Computed values

According to LDA, a sheet of NbWN2Cl2 (space group Cm) (1 layer) has a cleavage energy of 0.4 J/m2. At the LDA level, an atomically thin sheet of PbBrI (space group P3m1) (1 monolayer) shows a cleavage energy of 0.1 J/m2. At the rev-vdW-DF2 level, an atomically thin sheet of 2H-tungsten disulphide (space group P6₃/mmc) (2-layer-thick film) shows a cleavage energy of 0.4 J/m2. At the rev-vdW-DF2 level, an atomically thin sheet of 2H-tungsten telluride (1 monolayer) shows a cleavage energy of 0.4 J/m2. At the PET-OMAD-S+D3(BJ) (machine-learned potential) level, an atomically thin sheet of CdI2-type hafnium disulphide (2-layer-thick film) shows a cleavage energy of 0.7 J/m2. According to PBE+D3(BJ), an atomically thin sheet of InNbP₂Br₂ (space group Pm) (1 monolayer) has a cleavage energy of 0.3 J/m2. According to LDA, an atomically thin sheet of alpha-germanium monoselenide (2-layer-thick film) has a cleavage energy of 0.5 J/m2. At the rVV10 level, a sheet of GeGa2Te4 (space group R3m) (2 layers) (remark: doubtful) shows a cleavage energy of 0.4 J/m2. At the MACE-MPA-0+D3(BJ) (machine-learned potential) level, an atomically thin sheet of gamma-gallium(II) selenide (space group R3m) (4-layer-thick film) shows a cleavage energy of 0.3 J/m2. At the rev-vdW-DF2 level, an atomically thin sheet of chromium(III) oxychloride (space group Pmmn) (2-layer-thick film) shows a cleavage energy of 0.2 J/m2. At the PBE+D3(BJ) level, an atomically thin sheet of zirconium monochloride (space group R-3m) (2-layer-thick film) shows a cleavage energy of 0.3 J/m2. According to r2SCAN+D3(BJ)-ATM, an atomically thin sheet of TiSnS₂Se₂ (space group Pm) (1 monolayer) has a cleavage energy of 0.3 J/m2. At the LDA level, an atomically thin sheet of BiSbSe₃ (space group R3m) (1 monolayer) shows a cleavage energy of 0.3 J/m2. According to r2SCAN+D3(BJ), an atomically thin sheet of zirconium triselenide (space group P2₁/m) (2-layer-thick film) has a cleavage energy of 0.4 J/m2. According to PBE+D3(BJ), an atomically thin sheet of PdTiMoS₆ (space group Cm) (2-layer-thick film) has a cleavage energy of 0.6 J/m2. At the r2SCAN+rVV10 level, a sheet of alpha-V2O5 (space group Pmmn) (1 layer) shows a cleavage energy of 0.5 J/m2. At the PBE+D3(BJ) level, an atomically thin sheet of hafnium ditelluride (space group P-3m1) (1 monolayer) shows a cleavage energy of 0.5 J/m2. According to rev-vdW-DF2, an atomically thin sheet of carbon (space group Fmmm) (2-layer-thick film) has a cleavage energy of 0.4 J/m2. At the PBE+D3(BJ) level, an atomically thin sheet of BiSbSeTe₂ (space group C2/m) (2-layer-thick film) shows a cleavage energy of 0.4 J/m2. According to PBE+D3(BJ), an atomically thin sheet of Pt₃S₂Se₄ (space group C2/m) (2-layer-thick film) has a cleavage energy of 0.6 J/m2. According to PET-OMat-S+D3(BJ) (machine-learned potential), an atomically thin sheet of ZnTiSb₂ (space group R3m) (1 monolayer) has a cleavage energy of 0.6 J/m2. According to r2SCAN+D3(BJ), an atomically thin sheet of Hf₂SSe₃ (space group Pm) (1 monolayer) has a cleavage energy of 0.3 J/m2. According to PBE+D3(BJ), an atomically thin sheet of TaSSe (space group R3m) (1 monolayer) has a cleavage energy of 0.6 J/m2. According to PBE+D3(BJ), an atomically thin sheet of Hf₂TiS₆ (space group C2/m) (2-layer-thick film) has a cleavage energy of 0.5 J/m2.